Crystal  Space group  System  Functional  Remark  Result  measured
C6H10ClNPbS2  P-1, triclinic  -  rVV10  doubtful: it relaxed to a cell whose proportions differ from the given one's by over 8%  mean electron effective mass 1.42 m_e  -
lonsdaleite (carbon)  -  -  HSE06+BSE  -  refractive index at 589 nm with excitons 2.454  C (diamond, Fd-3m): refractive index 2.417 (average index)
Ba2O6PbZr  P4/mmm, tetragonal  -  hybrid DFT (HSE06)  -  calculated smallest direct gap 2.166 eV  -
MgCdSn4O6  Pm  +2% biaxial strain in the (001) plane, other dimensions held  PBEsol+D3(BJ)  -  calculated smallest direct gap 0.990 eV  -
PbZrO3 (lead zirconate)  Amm2, orthorhombic  -  DD-r2SCANH  -  calculated smallest direct gap 4.570 eV  -
Nb8Re  I4/mmm, tetragonal  at a pressure of 8 GPa  DFT (r2SCAN)  -  density of states within about 0.2 eV of the Fermi level 1.034 states/eV per atom  -
Pt7Pd  Fm-3m  -  DFT (r2SCAN)  -  volume 15.3 Å³/atom  -
Kr (krypton)  P6_3/mmc, hexagonal  at a pressure of 8 GPa  HSEsol  -  calculated band gap 9.04 eV  Kr (solid, Fm-3m) at ambient pressure: band gap 11.7 eV (20 K, optical absorption)